DFT results

Ca6GeO8 (Fm-3m), neutral Li interstitial defect (Li_i), 30-atom cell, from the pure elements
functional: r2SCAN+D3(BJ)-ATM
defect formation energy: -0.23 eV

YSc7N8 (Fm-3m), neutral Sc vacancy (site 1 of 2), 32-atom cell
functional: r2SCAN+D3(BJ)-ATM
remark: doubtful: the moment doesn't fit the electron count, so bands are partly filled on this k-mesh
net spin moment of the cell: 1.89 μB
largest spin moment on one atom: 0.298 μB

Sn2NiF6, ultrathin sheet
functional: DFT-HSE06
calculated widest gap near the Fermi level: 4.773 eV
calculated gap between filled and empty levels: 4.773 eV
largest spin moment on one atom: 1.793 μB

rhombohedral Sb2Te3, Co-on-Sb substitution (CoSb), 1 in 14
functional: r2SCAN+rVV10
substitution energy: 0.88 eV

CdHgS2 (100) (Pna2_1), 14.3 Å film
functional: DFT-HSE06
calculated smallest direct gap: 1.674 eV

CoO8Cl2, Br-on-Cl substitution (BrCl) in a sheet, 1 in 6
functional: DFT-HSE06
remark: doubtful
electron affinity: 4.70 eV

Ti4Ta4W3 (C2/m)
functional: DFT-PBEsol
density of states within about 0.4 eV of the Fermi level: 1.137 states/eV per atom
shear modulus (Hill average): 68.66 GPa
Young's modulus (Hill average): 184.2 GPa
Poisson's ratio (Hill average): 0.342
longitudinal speed of sound in a polycrystal: 4.621 km/s
transverse speed of sound in a polycrystal: 2.266 km/s

Ba2NiF6 (0001) (P-3m1), 9.0 Å film
functional: r2SCAN+rVV10
electron affinity: 0.99 eV

Mg2ZrO4 (I41/amd), Ga substituting for Mg, 1 in 8
functional: vdW-DF3-opt1
remark: doubtful: it includes the strain energy of another functional's geometry
substitution energy: 4.49 eV

Hf2SnSSe5 (P3m1), neutral Se vacancy (VSe) (site 2 of 5), 36-atom cell
functional: r2SCAN+rVV10
remark: doubtful: the moment doesn't fit the electron count, so bands are partly filled on this k-mesh
net spin moment of the cell: 1.298 μB
largest spin moment on one atom: 0.199 μB

Ag3SeF2 (010) (Immm), 10.3 Å film
functional: DFT (LDA)
work function: 5.55 eV

CdI2-type SiS2, ultrathin sheet, 1 layer
functional: r2SCAN+D3(BJ)
mean electron mass: 0.27 m_e